{"formula": "bare monoclinic ZrO2(-111)", "case": "F atom (bonded to C; one of 2 alike) of intact adsorbed CHF3, coverage 0.75 per nm²", "xc": "r²SCAN ΔSCF on r²SCAN+rVV10 geometries", "remark": "its lab check passed, but had no case like this", "binding energy E_b of the fluorine 1s level with respect to the vacuum level of the surface without adsorbates (calibrated to one measured line) [eV]": 694.09}
{"formula": "an In dangling bond (backed by two P and one O) near the interface of HfO2 on In-terminated InP(001)", "case": "1.0 Å into the InP from interface 2, the lower cation-terminated (001) face of InP against HfO2", "xc": "DFT (r2SCAN)", "remark": "one site in one model; one charge is only metastable; the carrier is trapped on other atoms nearby; a charge may be bound only by the small cell; the same calculation in HSE06 failed its lab check on Si and SiC", "+1/0 trap level above the InP valence band edge [eV]": 1.56, "0/-1 trap level above the InP valence band edge [eV]": 1.53}
{"formula": "gaseous GaMe2(hfac)", "case": "name: (hexafluoroacetylacetonato)dimethylgallium", "xc": "binary-encounter-Bethe (BEB) theory on G0W0 levels//ωB97X-D3(BJ)", "remark": "this method missed its lab check", "peak electron-impact TICS [Å²]": 26.8}
{"formula": "monoclinic HfO2(001) on amorphous SiO2", "case": "Hf atom (bonded to 6 O at 1.95 to 2.33 Å; 2.2 Å from the defect's centre; 1.1 Å into the monoclinic HfO2 from the interface) at an O vacancy (charge +1; spin moment 1 μB; 0.8 Å into the monoclinic HfO2 from the interface) in a stack", "xc": "HSE06 ΔSCF", "remark": "atoms' shifts narrowly missed their lab check; one small model of the interface; the mean of any spin-split line; includes a move of the unpaired electrons, which photoemission may not show; the frozen core made Hf's shifts 21% too large in test molecules", "ΔE_B(Hf 4f) relative to the same atom in the defect-free system [eV]": 0.15}
{"formula": "amorphous phase of MgSiO3", "case": "reaction Si-O + HCl → Si-Cl + H-O of one molecule with one Si-O bond, at one typical 1.6 Å bond of the attacked SiO4 unit, leaving O shared by 1 Si and 2 Mg, its other bonds at 103° and 137° to this one", "xc": "PBE0-D3(BJ) on r²SCAN+rVV10 geometries", "remark": "the same calculation in r2SCAN+rVV10 missed its lab check on reaction energies; a learned potential made the glass; other bonds change too; the search is unsure in glasses with a metal; the molecule splits at another bond first; counted from a lower form of the glass", "reaction energy relative to the gas-phase molecule and the pristine glass (negative = exothermic) [eV]": 0.23}
{"formula": "alpha-Al2O3", "sg": "R-3c", "case": "C on O's site next to Zn on Al's site, charge -1, spin 1, about C1 symmetry, nucleus: O with 3 Al at 1.81 to 1.97 Å and 1 Zn at 2.16 Å, 2.64 Å from the atom with the most spin", "xc": "r²SCAN on HSE06 geometries", "quadrupolar coupling constant χ of oxygen-17 [MHz]": 2.03, "spin density integrated over the atom's Voronoi cell [electrons]": 0.077}
{"formula": "low quartz (silica)", "case": "Zr-for-Si substitution adjacent to Cu in an interstitial position, charge +2, spin 1/2, about C1 symmetry, nucleus: O with 2 Si at 1.64 to 1.66 Å and 1 Cu at 2.28 Å, 2.28 Å from the atom with the most spin", "xc": "hybrid DFT (HSE06)", "N_p↑ − N_p↓ in the atom's PAW sphere [electrons]": 0.022}
{"formula": "*CH3CHCHC → *CH2CHCHC + *H over Ir(100)", "xc": "harmonic transition-state theory on rev-vdW-DF2", "remark": "this method missed its lab check on barriers", "200 °C forward rate constant, log10(k/s⁻¹)": 8.3, "300 °C forward rate constant, log10(k/s⁻¹)": 9.0, "400 °C forward rate constant, log10(k/s⁻¹)": 9.5, "log10 of the reverse reaction rate per site in s⁻¹ at unit coverages and 300 °C": 5.9}
{"formula": "ordered Ga0.75Al0.25P", "sg": "P-43m", "case": "Rh-for-Ga substitution, atomically ordered alloy", "xc": "G0W0 from r²SCAN + r²SCAN relaxation energies", "remark": "less sure for a partly filled d or f shell; a lower state may be missing; not converged with the cell's size; not checked against measurements", "(+1/0) charge transition level above the VBM [eV]": 0.76}
{"formula": "wurtzite gallium nitride", "case": "B-for-Ga substitution adjacent to a Sc-for-Ga substitution, charge +1, spin 1/2, about Cs symmetry, nucleus: Ga with 4 N at 1.92 to 2.03 Å, 5.22 Å from the atom with the most spin, mean of 2 alike", "xc": "r²SCAN on HSE06 geometries", "remark": "the isotropic part lacks core polarization; in a test radical the isotropic part was over 25% off the all-electron value", "Fermi contact term for ⁶⁹Ga [MHz]": -12.0, "⁶⁹Ga anisotropic hyperfine parameter b (A∥ = a + 2b) [MHz]": 0.96}
{"formula": "atomic I overlayer on θ-CuAl2(101), Al/Cu-terminated", "case": "1.41 nm² surface supercell", "xc": "rev-vdW-DF2", "remark": "the surface itself rearranges", "Φ(θ = 5.7 nm⁻²) [eV]": 4.68, "average Bader charge per adsorbate at a coverage of 5.7 nm⁻² [e]": -0.56, "Φ(θ = 7.1 nm⁻²) [eV]": 4.86, "average Bader charge per adsorbate at a coverage of 7.1 nm⁻² [e]": -0.55}
{"formula": "amorphous indium zinc oxide with an atomic In:Zn ratio of 1:5", "case": "O atom (bonded to 4 Zn at 1.92 to 2.03 Å), pristine, quenched model 5", "xc": "DFT (r2SCAN)", "remark": "such values missed their lab check; a learned potential made the glass", "¹⁷O quadrupolar coupling constant C_Q [MHz]": 1.11, "quadrupolar asymmetry": 0.70}
{"formula": "amorphous gallium zinc oxide with an atomic Ga:Zn ratio of 5:1", "case": "O atom (bonded to 2 Ga and 1 Zn; 3.04 Å from the defect) at interstitial H (charge -1; as a hydroxyl; nearest metals Zn at 2.3 Å, Ga at 2.3 Å, Ga at 2.4 Å, Ga at 2.7 Å and Ga at 3.0 Å)", "xc": "DFT (r2SCAN)", "remark": "such values missed their lab check; a learned potential made the glass; metals trap two of the electrons; includes a lasting rearrangement of the glass", "¹⁷O quadrupolar coupling constant C_Q [MHz]": 5.41, "quadrupolar asymmetry": 0.70}
{"formula": "amorphous InGaZnO4", "case": "In atom (neighbours O at 2.06, 2.18, 2.20, 2.21, 2.27 and 2.32 Å; nearest metal Ga at 3.08 Å; 6.27 Å from the defect) at an O vacancy holding one H (charge 0; as H on metal; the missing O was bonded to 3 In and 1 Zn; nearest metals Zn at 1.8 Å, In at 2.2 Å, In at 2.4 Å, In at 2.4 Å and Ga at 3.7 Å)", "xc": "HSE06 on r²SCAN geometries", "remark": "not checked against measurements; a learned potential made the glass; it may ionize in a larger cell; this method's Ga and In couplings were 30 to 70% too small in two measured radicals; the isotropic part lacks core polarization; this form is never the stable one in HSE06", "¹¹⁵In isotropic hyperfine coupling constant [MHz]": 107, "smallest-magnitude principal value of the ¹¹⁵In hyperfine tensor [MHz]": 104, "middle eigenvalue of the In-115 hyperfine matrix (ordered by magnitude) [MHz]": 104, "¹¹⁵In A-tensor principal value (largest by absolute value) [MHz]": 113}
{"formula": "Si on C's site near the interface of nitrided SiO2 on the polar faces of 4H-SiC", "case": "5.8 Å into the 4H-SiC from interface 2, the C face, (000-1), of 4H-SiC against nitrided SiO2, at a site bonded to 4 Si", "xc": "HISS", "remark": "one site in one model; shallow levels aren't counted", "equilibrium defect charge at E_F − E_V = 0, referenced to the 4H-SiC valence band [e]": 1, "stable charge state at the CBM of 4H-SiC [e]": 0.00}
{"formula": "an O vacancy in amorphous Al-Sn-Zn oxide (Al:Sn:Zn = 1:2:4)", "xc": "DD-PBE0", "remark": "a learned potential made the glass; not checked against measurements; in r2SCAN it would probably ionise first at most sites; a larger cell would probably lower r2SCAN's barrier at some sites", "site-to-site spread (SD) of the lowest single-jump vacancy barrier, q = 0 [eV]": 0.52}
{"formula": "amorphous Al2O3 layer between (001)-oriented TiN electrodes", "case": "added N atom (bonded to 3 Al at 1.81 to 1.90 Å and 1 Ti at 2.06 Å; 2.1 Å into the amorphous Al2O3 from the electrode's outer plane) at N on O's site (2.1 Å into the amorphous Al2O3 from the electrode's outer plane) in a stack", "xc": "DFT (r2SCAN)", "remark": "one small model of the interface; the stack has a lower, rebuilt form", "ground-state Bader charge of N [e]": -2.27, "number of extra electrons on the core-ionised atom in bands within approximately 1 eV of the Fermi level": -0.01}
{"formula": "niobium disilicide", "sg": "P6222", "case": "Pt diffusion by exchange with a vacancy, Nb-site substitutional–vacancy pair, vacancy also on the Nb site", "xc": "PBEsol on r²SCAN geometries", "remark": "the same calculation in r2SCAN missed its lab check; an upper bound", "activation energy of diffusion at a fixed vacancy concentration [eV]": 4.61}
{"formula": "amorphous Al2O3 on amorphous InGaZn4O7", "case": "O atom (bonded to 1 H at 0.97 Å, 1 Ga at 1.88 Å, 1 Zn at 1.96 Å and 1 In at 2.30 Å; bonded to the added H; 4.2 Å into the amorphous InGaZn4O7 from the interface) at C on O's site with added H (charge +7; 2.8 Å into the amorphous InGaZn4O7 from the interface) in a stack", "xc": "HSE06 ΔSCF", "remark": "atoms' shifts narrowly missed their lab check; one small model of the interface; includes a wider rearrangement of the stack; an unsure alignment; atoms move off their sites", "ΔE_B(O 1s) relative to the same atom in the defect-free system [eV]": 3.27}
{"formula": "gaseous GeH2Me", "case": "name: dihydrido(methyl)germanium", "xc": "G0W0@ωB97X-D3(BJ)//ωB97X-D3(BJ)", "remark": "not checked against measurements", "IE of occupied level 7, numbered from the top with degenerate levels merged [eV]": 17.0, "IE of occupied level 8, numbered from the top with degenerate levels merged [eV]": 17.7, "IE of occupied level 9, numbered from the top with degenerate levels merged [eV]": 22.8}
{"formula": "2H-aluminum nitride", "case": "Hf-for-Al substitution adjacent to a Zr-for-Al substitution, charge 0, spin 1, about Cs symmetry, nucleus: Al with 4 N at 1.87 to 1.92 Å, 4.67 Å from the atom with the most spin", "xc": "r²SCAN on HSE06 geometries", "remark": "the ground state is unsure", "²⁷Al C_Q [MHz]": -4.26, "spin density integrated over the atom's Voronoi cell [electrons]": 0.010}
{"formula": "zinc blende GaN with Mg on 8.33% of the cation sites and Ge on 8.33% of the cation sites", "case": "stress-free, one quasi-random Ga40Mg4Ge4N48 cell", "xc": "r²SCAN+rVV10", "average volume per cation [Å³]": 22.77}
{"formula": "amorphous phase of TiSi2O6", "case": "reaction Si-O + NH3 → Si-NH2 + H-O of one molecule with one Si-O bond, attack at the Si of one SiO4 unit, 1.61 Å bond taken as typical, leaving O shared by 2 Si with a bridging angle of 134°", "xc": "r²SCAN on r²SCAN+rVV10 geometries", "remark": "the same calculation in r2SCAN+rVV10 missed its lab check on reaction energies; a learned potential made the glass; other bonds change too; the search is unsure in glasses with a metal; the attacked bond doesn't fully break; counted from a lower form of the glass", "reaction energy relative to the gas-phase molecule and the pristine glass (negative = exothermic) [eV]": 1.15}
{"formula": "HCOOH* → HCO* + OH* step on chd-precovered Ru(0001) (1.3 chd nm⁻²)", "case": "1.59 nm² cell, chd: 1,3-cyclohexadiene", "xc": "harmonic transition-state theory on rev-vdW-DF2", "remark": "this method missed its lab check on clean surfaces' barriers; an adsorbed state may be short-lived; the search may have missed a lower arrangement of the layer", "log10 of the reverse reaction rate per site in s⁻¹ at unit coverages and 300 °C": 5.5}
{"formula": "wurtzite beryllium oxide", "sg": "P63mc", "case": "Ge interstitial migration, path: the lowest for long-range travel within one plane, charge 0", "xc": "hybrid DFT (HSE06)", "remark": "not checked against measurements", "migration energy [eV]": 0.86}
{"formula": "tetragonal tin monoxide", "case": "N-for-O substitution adjacent to H in an interstitial position, charge 0, C1 but nearly Cs symmetry, local vibrational mode: the 2nd highest of 4, a bend or wag of H across its bond to N", "xc": "RPBE at r²SCAN's lattice", "ω_harm [1/cm]": 947}
{"formula": "amorphous Hf2Si2O5N2", "case": "reaction Si-O + HCl → Si-Cl + H-O of one molecule with one Si-O bond, at one 1.67 Å bond picked as typical, with the attacked Si bonded to 2 O and 2 N, and the leaving O to 2 Si at an angle of 129° to the bond", "xc": "r²SCAN+rVV10", "remark": "a learned potential made the glass; other bonds change too; the highest of 2 saddles; rough, as the saddle's unstable mode wasn't resolved", "transition-state ΔZPE with respect to the free molecule and the bare glass [eV]": 0.12}
{"formula": "dissociation of NH2* into NH* and H* on the Si-terminated HfSi(210) surface (lattice parameters b < c < a)", "xc": "optB88-vdW//rev-vdW-DF2", "remark": "the same calculation in rev-vdW-DF2 missed its lab check", "activation energy from the adsorbed reactant [eV]": 1.04}
{"formula": "aqueous oxidation of the Si-Ge bond in Si(GeH3)2(OH)-GeH3, a cluster model of SiGe, by peracetic acid with HF", "case": "3 additional explicit water molecules, 1 M preassociated etchant, stepwise oxidation", "xc": "PBE0-D3(BJ)/SMD//B3LYP-D4", "remark": "this method missed its lab check; the change with temperature is unreliable; ωB97M-V's barriers for Ge and SiGe are far above those from measured etch rates", "log10 of the per-bond transition state theory rate in s⁻¹ at 80 °C with 1 M preformed etchant complex": 0.0}
{"formula": "aqueous-phase Si–H scission of SiH(OH)2-H by the OH⁻ ion", "case": "associative attack at 1 molar etchant, with 3 more water molecules included explicitly", "xc": "ωB97M-V/C-PCM//B3LYP-D4", "remark": "this method missed its lab check", "Gibbs free energy of the reactant complex relative to the separated reactants at 25 °C [kJ/mol]": -11.0, "ΔG‡(TS1) vs. separated reactants (Si–O formation, 25 °C) [kJ/mol]": 31.7, "Gibbs energy change from the separated reactants to the first intermediate (adduct) at 25 °C [kJ/mol]": -4.9, "ΔG of TS2 vs. separated reactants (Si–H cleavage, 25 °C) [kJ/mol]": 33.1, "G_rel of intermediate 2 after bond scission and attachment of a new group to the center (25 °C, reference: separated reactants) [kJ/mol]": -10.4, "free energy of the H-transfer transition state TS3 relative to the isolated reactants at 25 °C [kJ/mol]": 0.1}
{"formula": "4H-silicon carbide", "sg": "P63mc", "case": "Si-on-C antisite adjacent to a Si-on-C antisite, global-minimum configuration found for each charge state", "xc": "DD-r²SCAN", "remark": "not checked against measurements", "(+2/+1) charge transition level above the VBM [eV]": 0.93, "pressure coefficient of ε(+2/+1) − E_V [meV/GPa]": 14, "pressure coefficient of E_C − ε(+2/+1) [meV/GPa]": -11}
{"formula": "O vacancy with added H near the interface of amorphous Al2O3 on monolayer MoS2", "case": "at a depth of 1.5 Å in amorphous Al2O3 from interface 1", "xc": "HSE06+D3(BJ)", "remark": "one site in one model; the passivant doesn't stay bonded at the defect; its depth differs with its charge", "net spin moment, q = +3 [μ_B]": 0.00, "d(H–O), shortest bond of the H atom, q = +3 [Å]": 0.969, "IAO charge on the hydrogen atom (q = +3) [e]": 0.39}